{"formula": "triclinic Ge₄S₃Se", "sg": "P1̄, #2", "case": "vanadium at the Ge position, an ordered alloy, on the 2i site with 3 S neighbours at a mean 2.44 Å, in the growth that favours it most, with chemical potentials relative to the elements of -2.26 eV for V and 0 eV for Ge", "xc": "r²SCAN+rVV10 with HSE06 band edges", "remark": "not checked against measurements", "formation energy (charge +1, Fermi level at VBM) [eV]": 1.10, "formation energy (charge 0, Fermi level at VBM) [eV]": 1.16, "formation energy (E_F = E_g/2) [eV]": 1.16}
{"formula": "cubic Al₃InP₄", "sg": "P4̄3m, #215", "case": "Pt at the In position (Pt_{In}), an ordered alloy, with the pure elements as reservoirs", "xc": "HSE06", "remark": "a hybrid suits this metal reservoir poorly; not checked against measurements", "formation energy (charge -2, Fermi level at VBM) [eV]": 4.83}
{"formula": "orthorhombic CN₄Si₂", "sg": "Aea2, #41", "case": "Pd interstitial defect (Pdᵢ), in the growth that favours it most, with chemical potentials relative to the elements of 0 eV for Pd", "xc": "r²SCAN with HSE06 band edges", "remark": "a lower state may be missing; not checked against measurements", "formation energy (charge +1, Fermi level at VBM) [eV]": 0.19, "formation energy (charge 0, Fermi level at VBM) [eV]": 2.49, "formation energy (charge -1, Fermi level at VBM) [eV]": 6.51, "formation energy (charge -2, Fermi level at VBM) [eV]": 10.55, "formation energy (E_F = E_g/2) [eV]": 2.49}
{"formula": "MgZn3Se4", "sg": "P-43m", "case": "C on Zn's site, an ordered alloy, in the growth that favours it most, with chemical potentials relative to the elements of 0 eV for C and -1.67 eV for Zn", "xc": "r²SCAN with HSE06 band edges", "remark": "not checked against measurements", "formation energy (charge +2, Fermi level at VBM) [eV]": 2.93, "formation energy (charge +1, Fermi level at VBM) [eV]": 3.75, "formation energy (charge 0, Fermi level at VBM) [eV]": 5.13, "formation energy (charge -1, Fermi level at VBM) [eV]": 7.00, "formation energy (charge -2, Fermi level at VBM) [eV]": 9.44, "formation energy (charge -3, Fermi level at VBM) [eV]": 12.04}
{"formula": "cubic AlAs₄In₃", "sg": "P4̄3m, #215", "case": "Au at the In position (Au_{In}), an ordered alloy, in the growth that favours it most, with chemical potentials relative to the elements of 0 eV for Au and -0.69 eV for In", "xc": "r²SCAN+rVV10 with HSE06 band edges", "remark": "not checked against measurements", "formation energy (charge 0, Fermi level at VBM) [eV]": 1.46, "formation energy (charge -1, Fermi level at VBM) [eV]": 2.06, "formation energy (charge -2, Fermi level at VBM) [eV]": 3.08, "formation energy (E_F = E_g/2) [eV]": 1.46}
{"formula": "GaAl7N8", "sg": "Cm", "case": "P on Ga's site, an ordered alloy, in the growth that favours it most, with chemical potentials relative to the elements of -0.78 eV for P and -0.27 eV for Ga", "xc": "r²SCAN with HSE06 band edges", "remark": "not checked against measurements", "formation energy (charge -1, Fermi level at VBM) [eV]": 9.43, "formation energy (charge -2, Fermi level at VBM) [eV]": 14.08}
{"formula": "Zn4SeS3", "sg": "P-43m", "case": "Ta on Zn's site, an ordered alloy, in the growth that favours it most, with chemical potentials relative to the elements of -0.25 eV for Ta and -0.12 eV for Zn", "xc": "r²SCAN with HSE06 band edges", "remark": "not checked against measurements", "formation energy (charge +2, Fermi level at VBM) [eV]": -0.45, "formation energy (charge +1, Fermi level at VBM) [eV]": 0.71, "formation energy (charge 0, Fermi level at VBM) [eV]": 3.47, "formation energy (charge -1, Fermi level at VBM) [eV]": 6.28, "formation energy (charge -2, Fermi level at VBM) [eV]": 9.70, "formation energy (E_F = E_g/2) [eV]": 2.23}
{"formula": "alpha-CaF₂", "case": "Cl interstitial defect (Clᵢ), with the pure elements as reservoirs", "xc": "HSE06", "remark": "a lower state may be missing; the guest may have taken a host atom's site; not checked against measurements", "formation energy (charge +3, Fermi level at VBM) [eV]": -0.99}
{"formula": "tetragonal AlInP₂", "sg": "P4̄m2, #115", "case": "Cr at the Al position (Cr_{Al}), in the growth that favours it most, with chemical potentials relative to the elements of -1.01 eV for Cr and -1.35 eV for Al", "xc": "r²SCAN with HSE06 band edges", "remark": "the defect may not keep this charge in a larger cell; not checked against measurements", "formation energy (charge +2, Fermi level at VBM) [eV]": 1.53}
{"formula": "luzonite AlAs₄Ga₃", "sg": "P4̄3m, #215", "case": "Be at the Al position (Be_{Al}), an ordered alloy, in the growth that favours it most, with chemical potentials relative to the elements of -0.1 eV for Be and -0.94 eV for Al", "xc": "r²SCAN with HSE06 band edges + a hydrogenic model with r²SCAN's band mass", "remark": "not checked against measurements", "formation energy (charge 0, Fermi level at VBM) [eV]": 0.58}
{"formula": "orthorhombic MgO₂Zn", "sg": "Pmc2₁, #26", "case": "Au at the Mg position (Au_{Mg}), an ordered alloy, in the growth that favours it most, with chemical potentials relative to the elements of 0 eV for Au and -4.85 eV for Mg", "xc": "r²SCAN with HSE06 band edges", "remark": "the host itself is unstable; the chemical potentials are unsure; the defect may not keep this charge in a larger cell; an unsure finite-size correction; not checked against measurements", "formation energy (charge +3, Fermi level at VBM) [eV]": 1.41}
{"formula": "zinc-blende GaSb", "sg": "F-43m", "case": "interstitial Pt, in the growth that favours it most, with chemical potentials relative to the elements of -1.32 eV for Pt", "xc": "r²SCAN+rVV10 with HSE06 band edges", "remark": "an unsure finite-size correction; a lower state may be missing; the defect may not keep this charge in a larger cell; not checked against measurements", "formation energy (charge +2, Fermi level at VBM) [eV]": 2.66, "formation energy (charge +1, Fermi level at VBM) [eV]": 2.50}
{"formula": "HfO₄Zr", "sg": "Cmmm, #65", "case": "Sr at the Zr position (Sr_{Zr}), in the growth that favours it most, with chemical potentials relative to the elements of -5.72 eV for Sr and -9.04 eV for Zr", "xc": "r²SCAN with HSE06 band edges + a polaron self-interaction correction", "remark": "the host itself is unstable; the chemical potentials are unsure; not checked against measurements", "formation energy (charge -1, Fermi level at VBM) [eV]": 5.52}
{"formula": "Al₅O₁₂Y₃ garnet", "case": "Ir at the Al position (Ir_{Al}), on the 16a site with 6 O neighbours at a mean 1.92 Å, in the growth that favours it most, with chemical potentials relative to the elements of 0 eV for Ir and -6.28 eV for Al", "xc": "r²SCAN with HSE06 band edges", "remark": "an unsure finite-size correction; not checked against measurements", "formation energy (charge +3, Fermi level at VBM) [eV]": -3.89, "formation energy (charge -3, Fermi level at VBM) [eV]": 18.55, "formation energy (charge -4, Fermi level at VBM) [eV]": 24.35}
{"formula": "2H-MoTe2", "sg": "P63/mmc", "case": "Be on Mo's site, in the growth that favours it most, with chemical potentials relative to the elements of -0.92 eV for Be and -0.92 eV for Mo", "xc": "r²SCAN+rVV10 with HSE06 band edges", "remark": "the defect may not keep this charge in a larger cell; an unsure finite-size correction; not checked against measurements", "formation energy (charge -4, Fermi level at VBM) [eV]": 7.34}
{"formula": "FeSi-type RuSi", "sg": "P213", "case": "interstitial Pd, in the growth that favours it most, with chemical potentials relative to the elements of -0.37 eV for Pd", "xc": "r²SCAN with HSE06 band edges", "remark": "an unsure finite-size correction; a lower state may be missing; the defect may not keep this charge in a larger cell; not checked against measurements", "formation energy (charge +4, Fermi level at VBM) [eV]": 5.83, "formation energy (charge +3, Fermi level at VBM) [eV]": 5.62, "formation energy (charge +2, Fermi level at VBM) [eV]": 5.50, "formation energy (charge +1, Fermi level at VBM) [eV]": 5.44, "formation energy (charge -2, Fermi level at VBM) [eV]": 6.79}